Calculated properties

According to r2SCAN, polar orthorhombic (Pca21) Hf0.5Zr0.5O2 with Si on 6.25% of the cation sites and uncompensated vacancies on 3.12% of the O sites (stress-free, one quasi-random Hf15Zr15Si2O62 cell, single domain, axis 1 the long one and 3 along the polarization as counted from fluorite) (remark: not checked against measurements; the polar phase is strongly distorted; functionals disagree widely) has a d$_{33,f}$ with in-plane substrate clamping, along c of -7.71 pm/V.
At the r2SCAN+rVV10 level, polar orthorhombic (Pca21) Hf0.5Zr0.5O2 with Al on 12.5% of the cation sites and W on 6.25% of the cation sites (stress-free, one quasi-random Hf13Zr13Al4W2O64 cell, single domain, axis 1 the long one and 3 along the polarization as counted from fluorite) (remark: not checked against measurements) shows a d$_{33,f}$ with in-plane substrate clamping, along c of -7.00 pm/V.
At the r2SCAN+rVV10 level, wurtzite GaN with La on 16.7% of the cation sites ((0001) film at +3% biaxial strain, one quasi-random Ga40La8N48 cell, single domain) (remark: this method missed its lab check) shows a piezoelectric modulus d$_{33}$,f of a laterally clamped film along the surface normal of 4.85 pm/V.
At the r2SCAN level, polar orthorhombic ZrO$_2$ with Ce substituting for 6.25% of the cations ((111) film at 0% biaxial strain, one quasi-random Zr30Ce2O64 cell, single domain, axis 1 the long one and 3 along the polarization as counted from fluorite) (remark: not checked against measurements) shows a piezoelectric modulus d$_{33}$,f of a laterally clamped film along the surface normal of -3.14 pm/V.
According to LDA, polar orthorhombic (Pca2_1) HfO$_2$, Al on 12.5% of cation sites, Ce on 6.25% of cation sites, compensating O vacancies on 3.12% of O sites (stress-free, one quasi-random Hf26Al4Ce2O62 cell, single domain, axis 1 the long one and 3 along the polarization as counted from fluorite) (remark: not checked against measurements) has a d$_{33,f}$ with in-plane substrate clamping, along c of -7.06 pm/V.
At the PBEsol level, Mg and Ta co-doped wurtzite AlN (25% and 12.5% of cation sites, respectively) ((0001) film at -2% biaxial strain, one quasi-random Al30Mg12Ta6N48 cell, single domain) (remark: the same calculation in r2SCAN+rVV10 missed its lab check) shows a piezoelectric modulus d$_{33}$,f of a laterally clamped film along the surface normal of 5.92 pm/V.
At the PBEsol level, wurtzite AlN with Mg on 16.7% of the cation sites and Ti on 16.7% of the cation sites ((0001) film at -3% biaxial strain, one quasi-random Al32Mg8Ti8N48 cell, single domain) (remark: the same calculation in r2SCAN+rVV10 missed its lab check) shows a piezoelectric modulus d$_{33}$,f of a laterally clamped film along the surface normal of 3.56 pm/V.
According to LDA, wurtzite AlN alloyed with Sc at 41.7% of the cation sites ((0001) film at +2% biaxial strain, one quasi-random Al28Sc20N48 cell, single domain) (remark: not checked against measurements; functionals disagree widely) has a piezoelectric modulus d$_{33}$,f of a laterally clamped film along the surface normal of 55.58 pm/V.
According to r2SCAN+rVV10, polar orthorhombic (Pca21) Hf$_{0.5}$Zr$_{0.5}$O$_2$ with Gd on 6.25% of the cation sites and compensating vacancies on 1.56% of the O sites ((111) film at +2% biaxial strain, one quasi-random Hf15Zr15Gd2O63 cell, single domain, axis 1 the long one and 3 along the polarization as counted from fluorite) (remark: not checked against measurements) has a piezoelectric modulus d$_{33}$,f of a laterally clamped film along the surface normal of -0.42 pm/V.
According to r2SCAN+rVV10, wurtzite GaN alloyed with B at 16.7% of the cation sites ((0001) film at -3% biaxial strain, one quasi-random Ga40B8N48 cell, single domain) (remark: this method missed its lab check) has a piezoelectric modulus d$_{33}$,f of a laterally clamped film along the surface normal of -0.53 pm/V.
At the LDA level, wurtzite Al0.75Sc0.25N with Y on 16.7% of the cation sites ((0001) film at -2% biaxial strain, one quasi-random Al28Sc12Y8N48 cell, single domain) (remark: the same calculation in r2SCAN+rVV10 missed its lab check) shows a piezoelectric modulus d$_{33}$,f of a laterally clamped film along the surface normal of 10.63 pm/V.
At the r2SCAN+rVV10 level, wurtzite GaN alloyed with Sc at 16.7% of the cation sites ((0001) film at 0% biaxial strain, one quasi-random Ga40Sc8N48 cell, single domain) (remark: this method missed its lab check) shows a piezoelectric modulus d$_{33}$,f of a laterally clamped film along the surface normal of 3.89 pm/V.
At the r2SCAN+rVV10 level, Hf$_{0.5}$Zr$_{0.5}$O$_2$ in space group Pca2₁ (No. 29) ((111) film at -2% biaxial strain, one quasi-random Hf16Zr16O64 cell, single domain, axis 1 the long one and 3 along the polarization as counted from fluorite) (remark: not checked against measurements) shows a piezoelectric modulus d$_{33}$,f of a laterally clamped film along the surface normal of -3.10 pm/V.
At the LDA level, wurtzite AlN alloyed with B at 16.7% of the cation sites ((0001) film at +3% biaxial strain, one quasi-random Al40B8N48 cell, single domain) (remark: the same calculation in r2SCAN+rVV10 missed its lab check) shows a piezoelectric modulus d$_{33}$,f of a laterally clamped film along the surface normal of 7.72 pm/V.
At the r2SCAN level, polar orthorhombic Hf$_{0.5}$Zr$_{0.5}$O$_2$ with Ti substituting for 6.25% of the cations ((001) film at +2% biaxial strain, one quasi-random Hf15Zr15Ti2O64 cell, single domain, axis 1 the long one and 3 along the polarization as counted from fluorite) (remark: not checked against measurements) shows a piezoelectric modulus d$_{33}$,f of a laterally clamped film along the surface normal of -6.71 pm/V.
According to PBEsol, polar orthorhombic (Pca21) ZrO2 with Sr on 3.12% of the cation sites and compensating vacancies on 1.56% of the O sites ((001) film at -3% biaxial strain, one quasi-random Zr31SrO63 cell, single domain, axis 1 the long one and 3 along the polarization as counted from fluorite) (remark: not checked against measurements; functionals disagree widely) has a piezoelectric modulus d$_{33}$,f of a laterally clamped film along the surface normal of -1.67 pm/V.
At the PBEsol level, ZrO$_2$ in space group Pca2₁ (No. 29) ((111) film at +2% biaxial strain, single domain, axis 1 the long one and 3 along the polarization as counted from fluorite) (remark: not checked against measurements) shows a piezoelectric modulus d$_{33}$,f of a laterally clamped film along the surface normal of -0.85 pm/V.
According to r2SCAN+rVV10, polar orthorhombic ZrO$_2$ with Ti substituting for 6.25% of the cations ((111) film at -2% biaxial strain, one quasi-random Zr30Ti2O64 cell, single domain, axis 1 the long one and 3 along the polarization as counted from fluorite) (remark: not checked against measurements) has a piezoelectric modulus d$_{33}$,f of a laterally clamped film along the surface normal of -3.06 pm/V.
At the LDA level, HfO$_2$ in space group Pca2₁ (No. 29) ((011) film at -3% biaxial strain, single domain, axis 1 the long one and 3 along the polarization as counted from fluorite) (remark: not checked against measurements) shows a piezoelectric modulus d$_{33}$,f of a laterally clamped film along the surface normal of -0.45 pm/V.
At the PBEsol level, polar orthorhombic (Pca21) Hf$_{0.5}$Zr$_{0.5}$O$_2$ with Y on 12.5% of the cation sites and compensating vacancies on 3.12% of the O sites ((001) film at -2% biaxial strain, one quasi-random Hf14Zr14Y4O62 cell, single domain, axis 1 the long one and 3 along the polarization as counted from fluorite) (remark: not checked against measurements) shows a piezoelectric modulus d$_{33}$,f of a laterally clamped film along the surface normal of -0.30 pm/V.
At the PBEsol level, polar orthorhombic (Pca21) Hf$_{0.5}$Zr$_{0.5}$O$_2$ with Ca on 3.12% of the cation sites and compensating vacancies on 1.56% of the O sites ((111) film at +2% biaxial strain, one quasi-random Zr16Hf15CaO63 cell, single domain, axis 1 the long one and 3 along the polarization as counted from fluorite) (remark: not checked against measurements) shows a piezoelectric modulus d$_{33}$,f of a laterally clamped film along the surface normal of 0.38 pm/V.
According to LDA, polar orthorhombic (Pca21) ZrO$_2$ with Al on 6.25% of the cation sites and compensating vacancies on 1.56% of the O sites ((111) film at +2% biaxial strain, one quasi-random Zr30Al2O63 cell, single domain, axis 1 the long one and 3 along the polarization as counted from fluorite) (remark: not checked against measurements; functionals disagree widely) has a piezoelectric modulus d$_{33}$,f of a laterally clamped film along the surface normal of 2.34 pm/V.
At the r2SCAN level, polar orthorhombic (Pca21) Hf0.5Zr0.5O2 with Sn on 6.25% of the cation sites ((001) film at 0% biaxial strain, one quasi-random Hf15Zr15Sn2O64 cell, single domain, axis 1 the long one and 3 along the polarization as counted from fluorite) (remark: not checked against measurements) shows a piezoelectric modulus d$_{33}$,f of a laterally clamped film along the surface normal of -4.79 pm/V.
At the r2SCAN+rVV10 level, wurtzite GaN with B on 4.17% of the cation sites ((0001) film at +3% biaxial strain, one quasi-random Ga46B2N48 cell, single domain) (remark: this method missed its lab check) shows a piezoelectric modulus d$_{33}$,f of a laterally clamped film along the surface normal of 3.18 pm/V.